{"compound": "ScAu4", "space_group": "I4/m", "system": "(001) surface, 8.1 Å film", "method": "WC", "mean density of states in a window of roughly ±0.2 eV centred on EF [states/eV per atom]": 0.540}
{"compound": "rhombohedral Mn₃Fe₂Co₂", "space_group": "R-3m", "system": "(11-20) face, 4.8 Å thin film", "method": "PBEsol", "remark": "doubtful", "mean density of states in a window of roughly ±0.2 eV centred on EF [states/eV per atom]": 1.657}
{"compound": "B2 TiRu", "method": "LDA", "mean density of states in a window of roughly ±0.2 eV centred on EF [states/eV per atom]": 0.269, "average electron speed at the Fermi level [10⁵ m/s]": 6.685}
{"compound": "hexagonal La₃Rh₂CuIn₃", "space_group": "P-62m", "method": "HSE06", "mean density of states in a window of roughly ±0.2 eV centred on EF [states/eV per atom]": 0.553}
{"compound": "MnP-type platinum silicide", "system": "(110) face, 4.5 Å thin film", "method": "HSE06", "remark": "doubtful", "mean density of states in a window of roughly ±0.2 eV centred on EF [states/eV per atom]": 0.296}
{"compound": "tetragonal Mg₂ScZn", "space_group": "I4/mmm", "system": "(100) face, 4.5 Å thin film", "method": "PBEsol", "mean density of states in a window of roughly ±0.2 eV centred on EF [states/eV per atom]": 0.643}
{"compound": "TiW₂NbO₈", "system": "(010) surface slab, approximately 10 Å thick, indexed in the ordered unit cell, with Se on the outermost O sites", "method": "r2SCAN", "mean density of states in a window of roughly ±0.2 eV centred on EF [states/eV per atom]": 0.487}
{"compound": "cubic Rh₂ZnGe", "space_group": "Fm-3m", "system": "(110) face, 6.3 Å thin film", "method": "r2SCAN+D3(BJ)-ATM", "mean density of states in a window of roughly ±0.2 eV centred on EF [states/eV per atom]": 0.518}
{"compound": "monoclinic TiNb₁₀", "space_group": "C2/m", "system": "(001) face, 18.5 Å thin film", "method": "HSE06", "mean density of states in a window of roughly ±0.2 eV centred on EF [states/eV per atom]": 1.113}
{"compound": "hexagonal NbCoGe", "space_group": "P6₃mc", "system": "(11-20) face, 6.0 Å thin film", "method": "r2SCAN", "mean density of states in a window of roughly ±0.2 eV centred on EF [states/eV per atom]": 0.448, "near-EF spin polarization [%]": 10.99, "maximum local spin moment [μ_B]": 1.601}
{"compound": "Hf2Te3", "space_group": "P21/m", "system": "(100) surface, 13.9 Å film", "method": "PBEsol", "remark": "doubtful", "mean density of states in a window of roughly ±0.2 eV centred on EF [states/eV per atom]": 0.431}
{"compound": "tetragonal Pd₃Cu₂", "space_group": "P4/mmm", "system": "(001) face, 9.0 Å thin film", "method": "optB88-vdW", "remark": "doubtful", "mean density of states in a window of roughly ±0.2 eV centred on EF [states/eV per atom]": 1.050}
{"compound": "LaAg2Zn", "system": "(11-20) film, about 11 Å thick (on the ordered crystal's own axes), with Li for the outermost Ag", "method": "r2SCAN", "mean density of states in a window of roughly ±0.2 eV centred on EF [states/eV per atom]": 0.912}
{"compound": "cubic Au₃Cu", "space_group": "Pm-3m", "system": "(311) face, 4.8 Å thin film", "method": "r2SCAN", "mean density of states in a window of roughly ±0.2 eV centred on EF [states/eV per atom]": 0.277}
{"compound": "rhombohedral ordered Ba₀.₅Sr₀.₅F", "space_group": "R-3m", "system": "(11-20) face, 11.0 Å thin film", "method": "HSE06", "mean density of states in a window of roughly ±0.2 eV centred on EF [states/eV per atom]": 0.218}
{"compound": "trigonal HgBi₂", "space_group": "P-3m1", "system": "(10-11) face, 9.4 Å thin film", "method": "PBEsol+D3(BJ)", "mean density of states in a window of roughly ±0.2 eV centred on EF [states/eV per atom]": 0.353}
{"compound": "Rh₂Co", "system": "(0001) surface slab, t_film ≈ 13 Å, surface ∥ parent {111}_cubic, outermost Rh → Ag", "method": "r2SCAN", "mean density of states in a window of roughly ±0.2 eV centred on EF [states/eV per atom]": 0.827, "near-EF spin polarization [%]": -56.39, "maximum local spin moment [μ_B]": 2.094}
{"compound": "hexagonal La₂PtSe", "space_group": "P6₃/mmc", "system": "(11-20) face, 8.2 Å thin film", "method": "r2SCAN", "mean density of states in a window of roughly ±0.2 eV centred on EF [states/eV per atom]": 0.407}
{"compound": "tetragonal TaMoN", "space_group": "P4/nmm", "system": "(101) face, 11.4 Å thin film", "method": "r2SCAN", "remark": "doubtful", "mean density of states in a window of roughly ±0.2 eV centred on EF [states/eV per atom]": 0.480}
{"compound": "VRh", "system": "(001) surface slab, approximately 13 Å thick, indexed in the ordered unit cell, with Ir on the outermost Rh sites", "method": "r2SCAN", "mean density of states in a window of roughly ±0.2 eV centred on EF [states/eV per atom]": 0.942}
{"compound": "monoclinic NbRh", "space_group": "P2/m", "system": "(001) face, 18.0 Å thin film", "method": "PBEsol", "mean density of states in a window of roughly ±0.2 eV centred on EF [states/eV per atom]": 1.028}
{"compound": "Ba2LaO3", "system": "(001) film, about 12 Å thick (on the ordered crystal's own axes), with Ca for the outermost Ba", "method": "LDA", "mean density of states in a window of roughly ±0.2 eV centred on EF [states/eV per atom]": 0.365}
{"compound": "Zr₃Ta₂C₅", "system": "(100) surface slab, t_film ≈ 14 Å, surface ∥ parent {211}_cubic, outermost Ta → Mo", "method": "r2SCAN", "mean density of states in a window of roughly ±0.2 eV centred on EF [states/eV per atom]": 0.320}
{"compound": "trigonal K₂MgCoH₆", "space_group": "P-3m1", "system": "(11-20) face, 5.7 Å thin film", "method": "HSE06", "mean density of states in a window of roughly ±0.2 eV centred on EF [states/eV per atom]": 0.327}
{"compound": "tetragonal MgZr₄Cu", "space_group": "P4/mmm", "method": "PBEsol", "mean density of states in a window of roughly ±0.2 eV centred on EF [states/eV per atom]": 0.740, "G_VRH [GPa]": 37.34, "VRH-averaged elastic modulus E [GPa]": 97.43, "elastic tensor component C11 [GPa]": 146.3, "elastic tensor component C12 [GPa]": 31.51, "elastic tensor component C13 [GPa]": 70.33}
{"compound": "Ni3CuAl2", "space_group": "P4/mmm", "method": "WC", "mean density of states in a window of roughly ±0.2 eV centred on EF [states/eV per atom]": 0.511}
{"compound": "HfTiTaPd", "space_group": "P4mm", "system": "(110) surface, 6.8 Å film", "method": "r2SCAN+SOC", "mean density of states in a window of roughly ±0.2 eV centred on EF [states/eV per atom]": 1.135}
{"compound": "cubic ZrIr₂Zn", "space_group": "Fm-3m", "method": "PBEsol", "mean density of states in a window of roughly ±0.2 eV centred on EF [states/eV per atom]": 0.118}
{"compound": "NbPd", "space_group": "P4/mmm", "system": "(110) surface, 5.9 Å film", "method": "BLYP", "mean density of states in a window of roughly ±0.2 eV centred on EF [states/eV per atom]": 0.921}
{"compound": "La₃Pt₂NiSn₃", "system": "(10-10) surface slab, ca. 13 Å thick, in the ordered crystal's own setting", "method": "HSE06", "mean density of states in a window of roughly ±0.2 eV centred on EF [states/eV per atom]": 0.392}
{"compound": "hexagonal HoCd₂", "space_group": "P6/mmm", "method": "PBEsol", "remark": "doubtful", "mean density of states in a window of roughly ±0.2 eV centred on EF [states/eV per atom]": 2.494, "average electron speed at the Fermi level [10⁵ m/s]": 1.414, "near-EF spin polarization [%]": -75.56}
{"compound": "orthorhombic TaPt₂", "space_group": "Pnma", "system": "(001) face, 17.0 Å thin film", "method": "r2SCAN", "mean density of states in a window of roughly ±0.2 eV centred on EF [states/eV per atom]": 0.480}